Simulation summary

Crystal	System	Method	Remark	Result
clean Si(001)-(2×1) with rebonded SB steps	reaction SiHCl3(g) → SiCl3* + H* (dissociative adsorption) at two neighbouring rebonded atoms at a step's foot (bare Si and bare Si), 4.73 nm² cell	transition-state theory on r²SCAN+rVV10	this method missed its lab check on barriers; a structure isn't fully relaxed; the steps were kept buckled, though a level form with spins is lower in some methods	log10 of the rate in s⁻¹ per unoccupied site for gas-phase reactant at 1 Torr crossing the barrier at 400 °C 3.9; log10 of the rate in s⁻¹ per unoccupied site for gas-phase reactant at 1 Torr crossing the barrier at 600 °C 3.4; log10 of the rate in s⁻¹ per unoccupied site for gas-phase reactant at 1 Torr crossing the barrier at 800 °C 3.1; log10 of the rate in s⁻¹ per unoccupied site for gas-phase reactant at 1 Torr crossing the barrier at 1000 °C 3.0; log10 of the surface reaction rate constant in s⁻¹, starting from the adsorbed state, at 400 °C 11.6; log10 of the surface reaction rate constant in s⁻¹, starting from the adsorbed state, at 600 °C 11.7
Si0.5Ge0.5(100)-(2×1), with one H on each dimer atom	etch step H2O2(g) → H2O (near the surface, with no covalent bond to it) + O (on its neighbour Si and the site's own Ge), with the surface's Si-Ge (the named bond) parted (the first reaction of H2O2 near the Ge-Si dimer bond of (*Ge)2(*SiH)GeH), 1.22 nm² cell	transition-state theory on rev-vdW-DF2//r²SCAN+rVV10	r2SCAN+rVV10 missed its lab check on barriers; another bond may react more easily; one random arrangement of the alloy	base-10 logarithm of the forward rate per unoccupied site in s⁻¹, from the gas at 1 Torr, 25 °C -3.2; base-10 logarithm of the forward rate per unoccupied site in s⁻¹, from the gas at 1 Torr, 250 °C -0.8; base-10 logarithm of the forward rate per unoccupied site in s⁻¹, from the gas at 1 Torr, 600 °C 0.7; log10 of the surface reaction rate constant in s⁻¹ at 25 °C, from the adsorbed state 3.4; log10 of the surface reaction rate constant in s⁻¹ at 250 °C, from the adsorbed state 7.0
β-Si₃N₄(0001) with a NH₂ coverage of 6.0 nm⁻² and a NH coverage of 6.0 nm⁻²	etch step (*N)2(*NH)SiF + HF(g) → (*N)(*NH)SiF2 + *NH (HF breaking the Si-N back bond (to *N), with a neighbouring group of the surface as the proton's relay), 1.50 nm² cell	transition-state theory on r²SCAN+rVV10	this method missed its lab check on barriers	base-10 logarithm of the forward rate per unoccupied site in s⁻¹, from the gas at 1 Torr, 250 °C -10.8; base-10 logarithm of the forward rate per unoccupied site in s⁻¹, from the gas at 1 Torr, 600 °C -5.5; log10 of the surface reaction rate constant in s⁻¹ at 25 °C, from the adsorbed state -24.0; log10 of the surface reaction rate constant in s⁻¹ at 250 °C, from the adsorbed state -8.3; log10 of the surface reaction rate constant in s⁻¹ at 600 °C, from the adsorbed state 0.0
H-passivated Ge(100)-(2×1), each dimer atom bonded to one H	reaction Ge-H* + HfCl4 → Ge-HfCl3* + HCl (ligand exchange on a hydrogen-ended surface), 1.28 nm² cell	transition-state theory on HSE06-D3(BJ)//r²SCAN+rVV10	not checked against measurements; the products lie above the transition state	log10 of the rate in s⁻¹ per unoccupied site for gas-phase reactant at 1 Torr crossing the barrier at 100 °C -7.9; log10 of the rate in s⁻¹ per unoccupied site for gas-phase reactant at 1 Torr crossing the barrier at 200 °C -5.9; log10 of the rate in s⁻¹ per unoccupied site for gas-phase reactant at 1 Torr crossing the barrier at 300 °C -4.6; log10 of the rate in s⁻¹ per unoccupied site for gas-phase reactant at 1 Torr crossing the barrier at 400 °C -3.6; log10 of the surface reaction rate constant in s⁻¹, starting from the adsorbed state, at 100 °C -6.3; log10 of the surface reaction rate constant in s⁻¹, starting from the adsorbed state, at 200 °C -2.2
OH-terminated α-cristobalite SiO₂(101) (4.9 single silanols/nm²)	etch step (*O)2SiF2 + HF(g) → (*O)SiF3 + *OH (HF breaking the Si-O back bond; once the site has reacted with 1 HF), 1.63 nm² cell	transition-state theory on r²SCAN+rVV10	this method missed its lab check on barriers; a higher saddle may lie on the way	base-10 logarithm of the forward rate per unoccupied site in s⁻¹, from the gas at 1 Torr, 250 °C -4.8; base-10 logarithm of the forward rate per unoccupied site in s⁻¹, from the gas at 1 Torr, 600 °C -2.1; log10 of the surface reaction rate constant in s⁻¹ at 25 °C, from the adsorbed state -10.0; log10 of the surface reaction rate constant in s⁻¹ at 250 °C, from the adsorbed state -0.6; log10 of the surface reaction rate constant in s⁻¹ at 600 °C, from the adsorbed state 4.4
Si₀.₂₅Ge₀.₇₅(001)-2×1 with co-adsorbed H on surrounding sites	reaction SiHCl3(g) → SiHCl2* + Cl* (dissociative adsorption) at the two atoms of one dimer (bare Si and bare Si), 2.51 nm² cell	transition-state theory on HSE06-D3(BJ)//r²SCAN+rVV10	r2SCAN+rVV10 missed its lab check on barriers; one random arrangement of the alloy	log10 of the rate in s⁻¹ per unoccupied site for gas-phase reactant at 1 Torr crossing the barrier at 300 °C 3.5; log10 of the rate in s⁻¹ per unoccupied site for gas-phase reactant at 1 Torr crossing the barrier at 400 °C 3.2; log10 of the rate in s⁻¹ per unoccupied site for gas-phase reactant at 1 Torr crossing the barrier at 500 °C 3.0; log10 of the surface reaction rate constant in s⁻¹, starting from the adsorbed state, at 300 °C 10.1; log10 of the surface reaction rate constant in s⁻¹, starting from the adsorbed state, at 400 °C 10.3; log10 of the surface reaction rate constant in s⁻¹, starting from the adsorbed state, at 500 °C 10.5
otherwise hydrogen-covered silicon (001)-(2×1) surface	reaction SiHCl3(g) → SiHCl2* + Cl* (dissociative adsorption; SiHCl2 goes to the C atom and Cl to the Si atom) at the two atoms of one dimer (bare Si and bare C), 2.36 nm² cell	transition-state theory on rev-vdW-DF2//r²SCAN+rVV10	r2SCAN+rVV10 missed its lab check on barriers	log10 of the rate in s⁻¹ per unoccupied site for gas-phase reactant at 1 Torr crossing the barrier at 400 °C 1.8; log10 of the rate in s⁻¹ per unoccupied site for gas-phase reactant at 1 Torr crossing the barrier at 600 °C 1.8; log10 of the rate in s⁻¹ per unoccupied site for gas-phase reactant at 1 Torr crossing the barrier at 800 °C 1.8; log10 of the rate in s⁻¹ per unoccupied site for gas-phase reactant at 1 Torr crossing the barrier at 1000 °C 1.8; log10 of the surface reaction rate constant in s⁻¹, starting from the adsorbed state, at 400 °C 10.2; log10 of the surface reaction rate constant in s⁻¹, starting from the adsorbed state, at 600 °C 10.6
Cl-covered monoclinic HfO₂(-111), 9.2 Cl atoms/nm²	ligand transfer Cl* + HCOOH → HCOO* + HCl, which hands HCOO to a top Hf atom (originally bonded to 4 O and 3 Cl), 1.31 nm² cell	transition-state theory on ωB97M-V//r²SCAN+rVV10	r2SCAN+rVV10 missed its lab check on barriers; a lower path may exist; includes the strain of a crowded layer	base-10 logarithm of the forward rate per unoccupied site in s⁻¹, from the gas at 1 Torr, 150 °C -9.7; base-10 logarithm of the forward rate per unoccupied site in s⁻¹, from the gas at 1 Torr, 250 °C -7.7; base-10 logarithm of the forward rate per unoccupied site in s⁻¹, from the gas at 1 Torr, 350 °C -6.3; log10 of the surface reaction rate constant in s⁻¹ at 150 °C, from the adsorbed state -2.7; log10 of the surface reaction rate constant in s⁻¹ at 250 °C, from the adsorbed state 0.3; log10 of the surface reaction rate constant in s⁻¹ at 350 °C, from the adsorbed state 2.3
Cl-covered Si₀.₇₅Ge₀.₂₅(001)-(2×1) under −1.0% epitaxial strain, commensurate with Si	reaction H(g) + Cl* → HCl(g) (abstraction by a radical) at a surface Si atom, 2.36 nm² cell	transition-state theory on HSE06-D3(BJ)//r²SCAN+rVV10 with a CCSD(T) cluster correction	r2SCAN+rVV10 missed its lab check on barriers; one random arrangement of the alloy	log10 of the rate in s⁻¹ per unoccupied site for gas-phase reactant at 1 Torr crossing the barrier at 400 °C 2.1; log10 of the rate in s⁻¹ per unoccupied site for gas-phase reactant at 1 Torr crossing the barrier at 600 °C 3.1; log10 of the rate in s⁻¹ per unoccupied site for gas-phase reactant at 1 Torr crossing the barrier at 800 °C 3.6; log10 of the rate in s⁻¹ per unoccupied site for gas-phase reactant at 1 Torr crossing the barrier at 1000 °C 4.1
LaF₃ (0001) surface	ligand transfer F* + AlCl(CH3)2 → CH3* + AlFCl(CH3), which hands CH3 to a top La atom (originally bonded to 9 F), 1.33 nm² cell	transition-state theory on rev-vdW-DF2//r²SCAN+rVV10	r2SCAN+rVV10 missed its lab check on barriers; a higher saddle may lie on the way; a lower path may exist; the products lie above the transition state	base-10 logarithm of the forward rate per unoccupied site in s⁻¹, from the gas at 1 Torr, 350 °C -6.0; log10 of the surface reaction rate constant in s⁻¹ at 150 °C, from the adsorbed state -13.7; log10 of the surface reaction rate constant in s⁻¹ at 250 °C, from the adsorbed state -8.8; log10 of the surface reaction rate constant in s⁻¹ at 350 °C, from the adsorbed state -5.4
amorphous InGaZnO4 with 6.9 OH per nm²	reaction O-AlMe(OiPr)* + H2O → O-Al(OH)(OiPr)* + CH4 (co-reactant's ligand exchange; following O-H* + AlMe2(OiPr) → O-AlMe(OiPr)* + CH4; the grafted Al is bonded to two O of the surface), 1.16 nm² cell	transition-state theory on RPBE//r²SCAN+rVV10	r2SCAN+rVV10 missed its lab check on barriers; one patch of a glass that a learned potential made	log10 of the rate in s⁻¹ per unoccupied site for gas-phase reactant at 1 Torr crossing the barrier at 100 °C -9.3; log10 of the rate in s⁻¹ per unoccupied site for gas-phase reactant at 1 Torr crossing the barrier at 200 °C -6.9; log10 of the rate in s⁻¹ per unoccupied site for gas-phase reactant at 1 Torr crossing the barrier at 300 °C -5.4; log10 of the rate in s⁻¹ per unoccupied site for gas-phase reactant at 1 Torr crossing the barrier at 400 °C -4.3; log10 of the surface reaction rate constant in s⁻¹, starting from the adsorbed state, at 100 °C -0.9; log10 of the surface reaction rate constant in s⁻¹, starting from the adsorbed state, at 200 °C 1.9
amorphous Si₂N₂O with surface concentrations [NH₂] = 1.7 nm⁻², [OH] = 3.4 nm⁻² and [NH] = 3.4 nm⁻²	etch step (*NH)2(*O)SiF + H2O(g) → (*NH)(*O)SiF(OH) + *NH2 (H2O breaking the Si-N back bond), at the Si that starts bonded to F at 1.59, O at 1.64, N at 1.69 and N at 1.71 Å, whose 1.71 Å bond breaks, 1.18 nm² cell	transition-state theory on rev-vdW-DF2//r²SCAN+rVV10	r2SCAN+rVV10 missed its lab check on barriers; its edge-sharing tetrahedra may be unusually reactive; one patch of a glass that a learned potential made; one site of one small amorphous model; the surface is metastable, as it has a lower form	log10 of the forward rate per vacant site (s⁻¹) from the gas at a reactant partial pressure of 1 Torr and 25 °C -11.3; log10 of the forward rate per vacant site (s⁻¹) from the gas at a reactant partial pressure of 1 Torr and 250 °C -5.7; log10 of the forward rate per vacant site (s⁻¹) from the gas at a reactant partial pressure of 1 Torr and 600 °C -2.6; log10 k (k in s⁻¹, reaction from the adsorbed state, 25 °C) -7.7; log10 k (k in s⁻¹, reaction from the adsorbed state, 250 °C) 0.9; log10 k (k in s⁻¹, reaction from the adsorbed state, 600 °C) 5.5
bare GaAs(110)	reaction SiH4(g) → SiH3* + H* (dissociative adsorption; SiH3 goes to the As atom and H to the Ga atom) at two top atoms that surface each other across a trough (bare Ga and bare As), 1.35 nm² cell	transition-state theory on rev-vdW-DF2//r²SCAN+rVV10	r2SCAN+rVV10 missed its lab check on barriers	log10 of the rate in s⁻¹ per unoccupied site for gas-phase reactant at 1 Torr crossing the barrier at 400 °C -1.1; log10 of the rate in s⁻¹ per unoccupied site for gas-phase reactant at 1 Torr crossing the barrier at 550 °C -0.5; log10 of the rate in s⁻¹ per unoccupied site for gas-phase reactant at 1 Torr crossing the barrier at 700 °C -0.1; log10 of the surface reaction rate constant in s⁻¹, starting from the adsorbed state, at 400 °C 6.4; log10 of the surface reaction rate constant in s⁻¹, starting from the adsorbed state, at 550 °C 7.2
H-covered 2×2 In₀.₅Ga₀.₅P(001) surface	reaction AsH3(g) + H* → AsH2* + H2(g) (exchange with a surface group; the molecule's H atom bonds to the surface group's H atom, and the rest of the molecule stays on the surface) at a surface P atom, one H on each dimer, 1.28 nm² cell	transition-state theory on r²SCAN+rVV10	not checked against measurements; one random arrangement of the alloy	log10 of the rate in s⁻¹ per unoccupied site for gas-phase reactant at 1 Torr crossing the barrier at 400 °C -5.6; log10 of the rate in s⁻¹ per unoccupied site for gas-phase reactant at 1 Torr crossing the barrier at 550 °C -4.1; log10 of the rate in s⁻¹ per unoccupied site for gas-phase reactant at 1 Torr crossing the barrier at 700 °C -3.0; log10 of the surface reaction rate constant in s⁻¹, starting from the adsorbed state, at 400 °C 1.8; log10 of the surface reaction rate constant in s⁻¹, starting from the adsorbed state, at 550 °C 3.6; log10 of the surface reaction rate constant in s⁻¹, starting from the adsorbed state, at 700 °C 4.8